First-principles data

## the gas-phase dissociation HI → I + H
B2GP-PLYP-D3(BJ)//ωB97X-D3(BJ) results
remark: not checked against measurements
ΔE_diss(0 K): 2.87 eV

## hexagonal gallium nitride, vacant nitrogen site paired with a cadmium atom occupying a gallium lattice site, spin magnetic moments of 1 and 0 μB in charge states +1 and 0, respectively
HISS results
remark: one charge is never the lowest (negative U); such values missed their lab check
E_rel (q = +1, from the q = 0 geometry): 0.84 eV
SHR in charge state +1, from the geometry of charge state 0: 36
effective phonon frequency ħΩ for charge state +1 in the +1/0 configuration coordinate diagram: 20 meV
E_rel (q = 0, from the q = +1 geometry): 0.96 eV
SHR in charge state 0, from the geometry of charge state +1: 36
effective phonon frequency ħΩ for charge state 0 in the +1/0 configuration coordinate diagram: 24 meV

## amorphous Ta2O5 with 4.7 OH per nm², MoO2Cl2 adsorbed on a full inhibitor layer of (dimethylamino)trimethylsilane (bound by SiMe3(NMe2) + H* → SiC3H9* + C2H7N; 3.9 per nm²), 1.27 nm² cell
HSE06-D3(BJ)//r²SCAN+rVV10 results
remark: not checked against measurements; one patch of a glass that a learned potential made; the slab has a lower form
adsorption energy for molecular (undissociated) adsorption, negative if favourable: -0.55 eV

## clean TiN(100), F atom (in F2S, which has no bond to the surface; bonded to S; one of 2 alike) of reacted SF6 (split into F2S (with no bond to the surface) and 4 × F (on Ti)), adsorption density 0.86 nm⁻²
r²SCAN+rVV10 results
remark: other products may be lower
fluorine–sulfur bond length: 1.61 Å
height above the topmost non-hydrogen atom of the adsorbate-free surface: 5.2 Å

## α-alumina (No. 167), iron atom occupying an aluminum lattice site, charge -2, spin 3/2, about C3 symmetry, nucleus: Al with 6 O at 1.77 to 2.03 Å, 3.1 Å from the atom with the most spin, mean of 3 alike
DD-PBE0 on HSE06 geometries results
²⁷Al nuclear quadrupole coupling constant (NQCC): -6.44 MHz
integrated spin magnetization in the atom's Voronoi volume: 0.000 electrons

## amorphous ternary oxide containing gallium and zinc in a mole ratio of 1 to 1, O atom (bonded to 4 Zn at 1.94 to 2.11 Å), melt-quench model no. 2, without defects
r²SCAN results
remark: such values missed their lab check; a learned potential made the glass
¹⁷O quadrupolar coupling constant C_Q: -2.80 MHz
quadrupolar asymmetry: 0.42

## 4H-silicon carbide, rhenium atom occupying a silicon lattice site, at the 2b Wyckoff position with 4 C nearest neighbours, average distance 1.89 Å
r²SCAN results
remark: the spin is unsure
on-site magnetic moment of Re in the +1 charge state, integrated over the PAW sphere: 1.49 μ_B
on-site magnetic moment of Re in the 0 charge state, integrated over the PAW sphere: 0.81 μ_B

## a-InGaZnO4, O atom (bonded to 2 In and 1 Ga; 2.53 Å from the defect) at an O vacancy (charge +2; the missing O was bonded to 1 Ga and 2 Zn; nearest metals Zn at 2.0 Å, Zn at 2.0 Å, Ga at 2.6 Å, Ga at 2.9 Å and In at 3.7 Å)
r²SCAN results
remark: such values missed their lab check; a learned potential made the glass; includes a lasting rearrangement of the glass
¹⁷O quadrupolar coupling constant C_Q: 4.57 MHz
quadrupolar asymmetry: 0.17